hexagonal ordered CuSn0.75Ge0.25 (P-6m2, hexagonal) / r²SCAN / density ρ 7.97 g/cm^3 / E_hull (compound itself excluded from the hull) 57 meV per atom / cohesive energy 3.60 eV atom⁻¹ / total DOS at the Fermi energy 0.31 per eV per atom
xenotime YPO4 / r²SCAN / density ρ 4.25 g/cm^3 / E_hull (compound itself excluded from the hull) -193 meV per atom / cohesive energy 6.43 eV atom⁻¹; vs experiment: density = 4.307 g/cm³ (xenotime, 298 K)
As2TeS2 (Pnn2) / r²SCAN+rVV10 / density ρ 4.33 g/cm^3 / E_hull (compound itself excluded from the hull) 20 meV per atom / cohesive energy 3.07 eV atom⁻¹
rhombohedral Hg4Fe2In3Cr3O16 (R-3m, rhombohedral) / r²SCAN+U / density ρ 7.75 g/cm^3 / E_hull (compound itself excluded from the hull) 51 meV per atom
tetragonal Li2CdZnBi2 (P-4m2, tetragonal) / r²SCAN+rVV10 / density ρ 6.87 g/cm^3 / E_hull (compound itself excluded from the hull) 22 meV per atom / cohesive energy 2.18 eV atom⁻¹ / total DOS at the Fermi energy 0.00 per eV per atom
vacancy-ordered double perovskite Cs2TeCl6 / rev-vdW-DF2 / density ρ 3.56 g/cm^3; vs experiment: density = 3.51 g/cm³ (cubic)
trigonal Cs5TlSc2(BO3)4 (P-3m1, trigonal) / r²SCAN / density ρ 5.19 g/cm^3 / E_hull (compound itself excluded from the hull) 87 meV per atom / cohesive energy 5.50 eV atom⁻¹
Mg3GeTe (R3m) / r²SCAN+rVV10 / density ρ 3.42 g/cm^3 / E_hull (compound itself excluded from the hull) 75 meV per atom / cohesive energy 2.95 eV atom⁻¹
trigonal Ba3Sc2IrO9 (P-3m1, trigonal) / r²SCAN / density ρ 6.67 g/cm^3 / E_hull (compound itself excluded from the hull) -51 meV per atom / cohesive energy 5.99 eV atom⁻¹
trigonal Ga2Al5 (P-3m1, trigonal) / r²SCAN / density ρ 3.97 g/cm^3 / cohesive energy 3.35 eV atom⁻¹ / total DOS at the Fermi energy 0.351 per eV per atom
tetragonal Li2HgGeSe4 (P-42m, tetragonal) / r²SCAN / density ρ 5.02 g/cm^3 / E_hull (compound itself excluded from the hull) 24 meV per atom / cohesive energy 2.94 eV atom⁻¹; vs experiment: Li2HgGeSe4 (orthorhombic, Pmn21): density = 5.119 g/cm³ (calculated from X-ray cell)
Ti4VN4 (I4/m) / r²SCAN / density ρ 5.35 g/cm^3 / cohesive energy 6.45 eV atom⁻¹ / total DOS at the Fermi energy 0.351 per eV per atom
cubic NbW3C3 (Pm-3m, cubic) / GGA-PBEsol / density ρ 14.15 g/cm^3 / E_hull (compound itself excluded from the hull) 210 meV per atom / total DOS at the Fermi energy 0.42 per eV per atom
tetragonal Mn3FeNi6 (P4/mmm, tetragonal) / r²SCAN / density ρ 8.07 g/cm^3 / E_hull (compound itself excluded from the hull) 68 meV per atom / cohesive energy 4.39 eV atom⁻¹ / total DOS at the Fermi energy 0.93 per eV per atom
cubic Mo6OsPt (Pm-3, cubic) / r²SCAN / density ρ 12.92 g/cm^3 / cohesive energy 5.98 eV atom⁻¹ / total DOS at the Fermi energy 1.006 per eV per atom
InGaTe2 (I4/mcm) / HSEsol / density ρ 6.29 g/cm^3 / E_hull (compound itself excluded from the hull) 76 meV per atom
NbNi4P16 (C2/c) / r²SCAN+rVV10 / density ρ 4.45 g/cm^3 / E_hull (compound itself excluded from the hull) -6 meV per atom / cohesive energy 4.34 eV atom⁻¹ / total DOS at the Fermi energy 0.30 per eV per atom
SnGe2Si3 (P-3m1) / r²SCAN / density ρ 4.15 g/cm^3 / E_hull (compound itself excluded from the hull) 87 meV per atom / cohesive energy 4.08 eV atom⁻¹
orthorhombic YGeH (Cmcm, orthorhombic) / vdW-DF-cx / density ρ 5.95 g/cm^3 / E_hull (compound itself excluded from the hull) -51 meV per atom / total DOS at the Fermi energy 0.19 per eV per atom
trigonal Sc2MoC3 (P-3m1, trigonal) / r²SCAN / density ρ 5.31 g/cm^3 / E_hull (compound itself excluded from the hull) 145 meV per atom / cohesive energy 6.48 eV atom⁻¹ / total DOS at the Fermi energy 0.38 per eV per atom
tetragonal PdAu3H (P4/nmm, tetragonal) / r²SCAN / density ρ 16.48 g/cm^3 / E_hull (compound itself excluded from the hull) 52 meV per atom / total DOS at the Fermi energy 0.22 per eV per atom
Tl4Ge8S3 (R-3m) / r²SCAN+rVV10 / density ρ 6.39 g/cm^3 / E_hull (compound itself excluded from the hull) 38 meV per atom / cohesive energy 3.60 eV atom⁻¹
rhombohedral CaCu2Al (R-3m, rhombohedral) / r²SCAN / density ρ 4.19 g/cm^3 / E_hull (compound itself excluded from the hull) -9 meV per atom / cohesive energy 3.65 eV atom⁻¹ / total DOS at the Fermi energy 0.39 per eV per atom
cubic In4Ge4O13F (F-43m, cubic) / r²SCAN / density ρ 6.81 g/cm^3 / E_hull (compound itself excluded from the hull) 112 meV per atom / cohesive energy 4.60 eV atom⁻¹ / total DOS at the Fermi energy 0.08 per eV per atom